Computed values

Calculations on a F atom occupying a P lattice site in ordered In<sub>0.5</sub>Al<sub>0.5</sub>P (P-4m2) with HSE06 (remark: a charge may not be stable; a further charge may be stable) yield a lowest charge state that is stable of -2 e.